Task: estimate the r2SCAN+rVV10 result for the reaction Cl(surface) + HF(g) → F(surface) + HCl(g) on Cl-capped Ge(100)-(2×1) dimer surface, one Cl per dimer atom, after F substitution of 3.1 Cl per square nanometre (A = 1.28 nm² per surface cell) (remark: this method missed its lab check on metals).
Answer: mean reaction energy (from zero up to this coverage) 0.34 eV and mean reaction energy (from 1.6 per nm² up to this coverage) 0.34 eV

Task: estimate the r2SCAN+rVV10 result for the reaction HF(g) → HF(surface, split or whole) on hydroxylated tetragonal SrTiO₃(001) surface with SrO termination in reconstructed form, carrying OH that bridge two Sr and lattice OH, after 6.6 HF per nm² have adsorbed (A = 1.21 nm² per surface cell) (remark: not checked against measurements; a rebuilt layer, which a real surface needn't reach).
Answer: mean reaction energy (from zero up to this coverage) -1.67 eV and mean reaction energy (from 5.0 per nm² up to this coverage) -1.55 eV

Task: estimate the rev-vdW-DF2//r2SCAN+rVV10 result for the reaction 1/2 I2(g) → I(surface) on I-covered ZrN(100) at a coverage of 2.4 I atoms/nm², starting from the clean surface (A = 0.84 nm² per surface cell) (remark: not checked against measurements).
Answer: mean reaction energy (from zero up to this coverage) -2.35 eV and mean reaction energy (from 1.2 per nm² up to this coverage) -2.26 eV

Task: estimate the rev-vdW-DF2//r2SCAN+rVV10 result for the reaction HF(g) → HF(surface, split or whole) on initially bare 4H-SiC(11-20), after adsorbing 11.2 HF per nm² (1.07 nm² cell) (remark: r2SCAN+rVV10 missed its lab check on metals; a rebuilt layer, which a real surface needn't reach).
Answer: mean reaction energy (from zero up to this coverage) -2.92 eV and mean reaction energy (from 7.5 per nm² up to this coverage) -1.16 eV

Q: What does rev-vdW-DF2//r2SCAN+rVV10 give for the reaction OH(surface) + HBr(g) → Br(surface) + H2O(g) on hydroxylated bixbyite Y2O3(111), with 3.1 bridging OH per nm², after replacing 3.1 OH per nm² by Br (1.94 nm² cell) (remark: not checked against measurements)?
A: The mean reaction energy (from zero up to this coverage) is -0.66 eV and the mean reaction energy (from 2.1 per nm² up to this coverage) is -0.19 eV.

Task: estimate the rev-vdW-DF2//r2SCAN+rVV10 result for the reaction HCl(g) → HCl(surface, split or whole) on initially pristine α-MoO₃(010) with HCl adsorbed at 10.8 nm⁻² (A = 1.29 nm² per surface cell) (remark: not checked against measurements; a rebuilt layer, which a real surface needn't reach; the slab may be too thin).
Answer: mean reaction energy (from zero up to this coverage) -0.36 eV and mean reaction energy (from 7.0 per nm² up to this coverage) -0.33 eV

Q: What does RPBE//r2SCAN+rVV10 give for the reaction O(surface) + 2 HF(g) → 2 F(surface) + H2O(g) on fluorinated monoclinic HfO2(001), with 7.6 bridging F per nm², after replacing 3.8 O per nm² by 2 F each (1.05 nm² cell) (remark: not checked against measurements; the starting surface has a lower form)?
A: The mean reaction energy (from zero up to this coverage) is -1.27 eV and the mean reaction energy (from 2.8 per nm² up to this coverage) is -1.19 eV.

Q: What does rev-vdW-DF2//r2SCAN+rVV10 give for the reaction HBr(g) → Br(surface) + 1/2 H2(g) on originally adsorbate-free Si(111) in the (2×2) adatom/rest-atom reconstruction, with 15.6 Br nm⁻² added by adsorption (A = 1.53 nm² per surface cell) (remark: r2SCAN+rVV10 missed its lab check on metals; a rebuilt layer, which a real surface needn't reach)?
A: The mean reaction energy (from zero up to this coverage) is -0.99 eV.

Q: What does RPBE//r2SCAN+rVV10 give for the reaction I(g) → I(surface) on I/Rh(100) with 10.5 I atoms nm⁻² adsorbed on the originally clean surface (A = 1.15 nm² per surface cell) (remark: r2SCAN+rVV10 missed its lab check; a rebuilt layer, which a real surface needn't reach; r2SCAN+rVV10's magnetism here may be an artefact)?
A: The mean reaction energy (from zero up to this coverage) is -1.94 eV.

Q: What does RPBE//r2SCAN+rVV10 give for the reaction F(g) → F(surface) on F/W(100) with 10.0 F atoms nm⁻² adsorbed on the originally clean surface (A = 0.80 nm² per surface cell) (remark: r2SCAN+rVV10 missed its lab check; r2SCAN+rVV10's magnetism here may be an artefact)?
A: The mean reaction energy (from zero up to this coverage) is -5.25 eV.

Q: What does r2SCAN+rVV10 give for the reaction HF(g) → HF(surface, split or whole) on rearranged form of bare β-Si3N4(0001), after adsorbing 2.7 HF per nm² (1.50 nm² cell) (remark: not checked against measurements; a rebuilt layer, which a real surface needn't reach; its edge-sharing tetrahedra may be unusually reactive)?
A: The mean reaction energy (from zero up to this coverage) is -4.17 eV and the mean reaction energy (from 1.3 per nm² up to this coverage) is -4.01 eV.

Q: What does r2SCAN+rVV10 give for the reaction 1/2 S2(g) → S(surface) on S/Al(100) with 0.8 S atoms nm⁻² adsorbed on the originally clean surface (A = 1.27 nm² per surface cell) (remark: this method missed its lab check)?
A: The mean reaction energy (from zero up to this coverage) is -2.42 eV.